{"formula": "amorphous In-Ga-Zn oxide (In:Ga:Zn = 2:1:1)", "case": "hydroxyl's O at interstitial H (charge +1)", "xc": "LAK on r²SCAN geometries", "remark": "such values missed their lab check; a learned potential made the glass; some sites aren't minima in HSE06; some sites include a lasting rearrangement of the glass", "site-averaged magnitude of C_Q for ¹⁷O coordinated to 1 In and 2 Zn (3 sites) [MHz]": 4.84}